At the DFT-PBEsol level, a monoclinic BiIn2GaS6(010) slab (P2_1/m, no. 11) (film thickness 3.8 Å) shows an ionization potential of 6.35 eV.

According to r2SCAN+SOC, an orthorhombic MgRuGa(100) slab (Amm2, no. 38) (film thickness 6.3 Å) has a WF of 4.33 eV.

According to DFT-r2SCAN, a tetragonal HfSb2(101) slab (I4/mcm, no. 140) (film thickness 9.0 Å) has a WF of 4.87 eV.

At the DFT-PBEsol level, the (110) surface of Pt3Cu (P4/mmm) (5.8 Å film) shows a WF of 5.55 eV.

At the DFT-PBEsol level, a Sb(S) center in a sheet of SnSSe (1/12 substitution) (remark: doubtful) shows an ionization potential of 5.78 eV.

At the DFT-PBEsol level, a hexagonal Hf4GaAsN2(11-20) slab (P-6m2, no. 187) (film thickness 8.2 Å) shows an E_surf of 2.00 J/m².

According to MS0, the (100) surface of SrZn2Sn2 (P21/m) (18.7 Å film) has a density of states within about 0.2 eV of the Fermi energy of 0.274 states/eV per atom.

At the DFT-r2SCAN level, a Bi(Ge) center in rhombohedral IrNiGe2Si2 (R-3m, no. 166) (1/8 substitution) shows a density of states within about 0.4 eV of the Fermi energy of 0.279 states/eV per atom.